Computed values

crystal & space group & method & real dielectric function ε1(633 nm) & imaginary part of the dielectric constant at a wavelength of 633 nm \\
\hline
Y6PTe3Se2 & C2/m & r2SCAN+rVV10 & -1.4 & 6.9 \\
LiTeI4 & Cccm & r2SCAN+rVV10 & 0.17 & 3.3 \\